C on O's site with added H near the interface of amorphous HfO2 on amorphous InGaZn4O7, 3.7 Å into the amorphous InGaZn4O7 from interface 1 by HSE06 hybrid DFT (remark: one site in one model; a metastable level; the glass itself may hold the carrier; includes a wider rearrangement of the stack; this method missed its lab check) → transition level above valence band of amorphous InGaZn4O7 (+4/+3) 1.53 eV
near-interface C_O in an a-Al2O3/a-InGaZn4O7 stack, 6.6 Å into the amorphous InGaZn4O7 from interface 1 by r2SCAN meta-GGA (remark: one site in one model; one charge is only metastable; includes a wider rearrangement of the stack; the same calculation in HSE06 missed its lab check) → transition level above valence band of amorphous InGaZn4O7 (+2/+1) 2.61 eV